MACE-MPA-0 (machine-learned potential) gives GaBiO4 (Cmmm) (+6.75% shear strain between [100] and [001]) a lowest optical phonon at the zone centre (negative if imaginary) of 105.7 cm⁻¹.
r2SCAN+D3(BJ) predicts that PdPt2TeS4Se (P1) has a calculated band gap of 0.00 eV.